Computed values

| Crystal | Symmetry | Method | Electron effective mass m* [m₀] |
|---|---|---|---|
| Th2H2TeSe2 | R-3m | r²SCAN+rVV10 | 0.72 |
| monoclinic C16H14ClNO | P2_1, #4 | r²SCAN+rVV10 | 7.90 |
| TbDyCl3 | C2/m | r²SCAN+rVV10 | 1.40 |
| rhombohedral LiTl3U3S8 | R-3m, #166 | r²SCAN+rVV10 | 4.40 |
| monoclinic RbPaOS2 | P2_1/m, #11 | r²SCAN+rVV10 | 26.00 |
| orthorhombic SrDy2S4 | Pnma, #62 | DFT-r2SCAN | 0.54 |
| Mg14CdZnO16 | Pmmm | DFT-r2SCAN | 0.37 |
| rhombohedral Cs2LiMoCl6 | R-3m, #166 | r²SCAN+U+rVV10 | 3.40 |
| NaBaUCl6 | P-31c | r²SCAN+U | 7.20 |
| rhombohedral Co3VSe4 | R3m, #160 | DFT-r2SCAN | 5.80 |
| cubic Rb2LiScBr6 | Fm-3m, #225 | r²SCAN+rVV10 | 3.00 |
| orthorhombic InIrS | Pmn2_1, #31 | DFT-r2SCAN | 0.83 |